Calculated properties

Calculations on In<sub>Sb</sub> in Sc<sub>4</sub>CuC<sub>2</sub>Sb (#187) (1 in 4) with HISS yield a D(E) averaged from about 0.4 eV below to about 0.4 eV above E<sub>F</sub> of 0.394 states/eV per atom.
With PBEsol, we obtain for neutral Bi<sub>Mg</sub> (site 1 of 3) in Mg<sub>5</sub>Y<sub>6</sub>Bi (#71) (24-atom cell) a D(E) averaged from about 0.4 eV below to about 0.4 eV above E<sub>F</sub> of 0.765 states/eV per atom.
Calculations on NbWS<sub>3</sub>Se (#156) with BEEF-vdW yield a D(E) averaged from about 0.4 eV below to about 0.4 eV above E<sub>F</sub> of 0.407 states/eV per atom.
Calculations on A15 V<sub>3</sub>Pd (#223) with HISS yield a D(E) averaged from about 0.4 eV below to about 0.4 eV above E<sub>F</sub> of 0.700 states/eV per atom.
With BEEF-vdW, we obtain for CoPt<sub>9</sub>Sn<sub>2</sub> (#123) (remark: not the ground state) a D(E) averaged from about 0.4 eV below to about 0.4 eV above E<sub>F</sub> of 0.805 states/eV per atom, a spin polarisation in the vicinity of the Fermi level of -29.85 % and a maximum spin magnetic moment on a single atom of 2.210 μ_B.
With optPBE-vdW, we obtain for BiCo<sub>2</sub>F<sub>9</sub> (#150) (remark: not the ground state) a D(E) averaged from about 0.4 eV below to about 0.4 eV above E<sub>F</sub> of 0.688 states/eV per atom, a spin polarisation in the vicinity of the Fermi level of -55.08 % and a maximum spin magnetic moment on a single atom of 2.998 μ_B.
Calculations on Pb<sub>4</sub>Si<sub>4</sub>Ge<sub>3</sub>C<sub>5</sub> (#44) with HSE06 yield a D(E) averaged from about 0.4 eV below to about 0.4 eV above E<sub>F</sub> of 0.167 states/eV per atom.
Calculations on Ta4CoNi (Cmme) with r2SCAN yield a D(E) averaged from about 0.4 eV below to about 0.4 eV above E<sub>F</sub> of 0.855 states/eV per atom.
Calculations on a neutral Ir vacancy in Y3Ir2Pd (Cmmm) (24-atom cell) with r2SCAN yield a D(E) averaged from about 0.4 eV below to about 0.4 eV above E<sub>F</sub> of 0.466 states/eV per atom.
With MS1, we obtain for Ti<sub>Ta</sub> (site 3 of 3) in Ta<sub>3</sub>NbC<sub>4</sub> (#166) (5.56% Ti) a D(E) averaged from about 0.4 eV below to about 0.4 eV above E<sub>F</sub> of 0.318 states/eV per atom.
Calculations on Ti<sub>2</sub>GaC MAX phase with HSE06 yield a D(E) averaged from about 0.4 eV below to about 0.4 eV above E<sub>F</sub> of 0.265 states/eV per atom.
Calculations on Sc<sub>Sr</sub> (9-fold site) in Ruddlesden–Popper Sr<sub>3</sub>V<sub>2</sub>O<sub>7</sub> (1 in 12) with PBEsol yield a D(E) averaged from about 0.4 eV below to about 0.4 eV above E<sub>F</sub> of 0.302 states/eV per atom, a total magnetization of the cell of 0.033 μ_B and a maximum spin magnetic moment on a single atom of 0.356 μ_B.
With HSE12s, we obtain for Au substituting for Ti in L12 TiPd3 (Pm-3m) (1 in 8) (remark: doubtful) a D(E) averaged from about 0.4 eV below to about 0.4 eV above E<sub>F</sub> of 0.170 states/eV per atom.
With r2SCAN+SOC, we obtain for Pd<sub>Pt</sub> in L12 Pt<sub>3</sub>Al (1 in 24) a D(E) averaged from about 0.4 eV below to about 0.4 eV above E<sub>F</sub> of 0.576 states/eV per atom.
Calculations on neutral V<sub>Nb</sub> in Ta<sub>2</sub>NbSb (#131) (32-atom cell) with r2SCAN+rVV10+SOC yield a D(E) averaged from about 0.4 eV below to about 0.4 eV above E<sub>F</sub> of 0.543 states/eV per atom.
Calculations on NbMo<sub>5</sub>PtAg (#25) with HSE12 yield a D(E) averaged from about 0.4 eV below to about 0.4 eV above E<sub>F</sub> of 0.711 states/eV per atom.
With PBEsol, we obtain for AuAgCu<sub>2</sub> (#123) a D(E) averaged from about 0.4 eV below to about 0.4 eV above E<sub>F</sub> of 0.276 states/eV per atom.
With r2SCAN, we obtain for RuRhAl<sub>2</sub> (#123) a D(E) averaged from about 0.4 eV below to about 0.4 eV above E<sub>F</sub> of 0.406 states/eV per atom, a polycrystalline shear modulus in the Voigt-Reuss-Hill approximation of 125.3 GPa, a VRH Young's modulus of 315.4 GPa, a ν (Hill average) of 0.258, a longitudinal acoustic velocity (polycrystalline average) of 6.889 km/s and a polycrystalline transverse sound velocity of 3.932 km/s.
Calculations on Zn<sub>Nb</sub> in L12 NbIr<sub>3</sub> (1 in 8) with BLYP yield a D(E) averaged from about 0.4 eV below to about 0.4 eV above E<sub>F</sub> of 0.561 states/eV per atom.
Calculations on Bi substituting for Si in Ti3Si (Cmcm) (1 in 8) with LDA (remark: doubtful: the cells may differ in a second way, such as a distortion that only some of them made, so their differences needn't come from the stated change) yield a D(E) averaged from about 0.4 eV below to about 0.4 eV above E<sub>F</sub> of 1.122 states/eV per atom.
Calculations on Li<sub>Cu</sub> (site 1 of 4) in Mg<sub>3</sub>Cu<sub>8</sub>In (#8) (1 in 24) with PBEsol yield a D(E) averaged from about 0.4 eV below to about 0.4 eV above E<sub>F</sub> of 0.392 states/eV per atom.
Calculations on neutral V<sub>Ba</sub> in Ba<sub>3</sub>MgY<sub>3</sub>Se<sub>8</sub> (#166) (30-atom cell) with r2SCAN yield a D(E) averaged from about 0.4 eV below to about 0.4 eV above E<sub>F</sub> of 0.001 states/eV per atom.
With optPBE-vdW, we obtain for HfPdZn<sub>4</sub> (#191) a D(E) averaged from about 0.4 eV below to about 0.4 eV above E<sub>F</sub> of 0.354 states/eV per atom.
With r2SCAN, we obtain for ZrTiCo<sub>2</sub>Ge<sub>2</sub> (#8) a D(E) averaged from about 0.4 eV below to about 0.4 eV above E<sub>F</sub> of 0.721 states/eV per atom and a mixing energy relative to TiCoGe and ZrCoGe in the P63mc structure of -4.115 meV/atom.
Calculations on neutral Ni<sub>Al</sub> in NiAgAl<sub>2</sub> (#123) (32-atom cell) with HSE06 yield a D(E) averaged from about 0.4 eV below to about 0.4 eV above E<sub>F</sub> of 0.249 states/eV per atom.
Calculations on neutral Sb<sub>Cu</sub> in Ti<sub>5</sub>CuSb<sub>2</sub> (#15) (32-atom cell) with LDA yield a D(E) averaged from about 0.4 eV below to about 0.4 eV above E<sub>F</sub> of 1.105 states/eV per atom.
With optB88-vdW, we obtain for neutral V<sub>Hf</sub> (6-fold site) in Hf<sub>3</sub>Si<sub>2</sub> (#127) (30-atom cell) a D(E) averaged from about 0.4 eV below to about 0.4 eV above E<sub>F</sub> of 0.644 states/eV per atom.
With LDA, we obtain for O<sub>S</sub> (site 2 of 3) in Sc<sub>6</sub>SeS<sub>5</sub> (#12) (1 in 20) a D(E) averaged from about 0.4 eV below to about 0.4 eV above E<sub>F</sub> of 0.543 states/eV per atom.
With r2SCAN, we obtain for Zn<sub>Ni</sub> in MoNi<sub>2</sub>Cu (#123) (1 in 16) a D(E) averaged from about 0.4 eV below to about 0.4 eV above E<sub>F</sub> of 0.718 states/eV per atom.
With r2SCAN+SOC, we obtain for Nb<sub>4</sub>AlC<sub>2</sub> (#63) a D(E) averaged from about 0.4 eV below to about 0.4 eV above E<sub>F</sub> of 0.402 states/eV per atom.
With r2SCAN, we obtain for Cl<sub>O</sub> (next to 2 Mo) in La<sub>2</sub>Mo<sub>2</sub>O<sub>7</sub> (#141) (1 in 28) a D(E) averaged from about 0.4 eV below to about 0.4 eV above E<sub>F</sub> of 0.212 states/eV per atom, a spin polarisation in the vicinity of the Fermi level of 99.96 %, a total magnetization of the cell of 17 μ_B and a maximum spin magnetic moment on a single atom of 1.445 μ_B.
Calculations on neutral V<sub>Cu</sub> in Ba<sub>2</sub>CuN<sub>2</sub> (#139) (25-atom cell) with PBEsol yield a D(E) averaged from about 0.4 eV below to about 0.4 eV above E<sub>F</sub> of 0.756 states/eV per atom.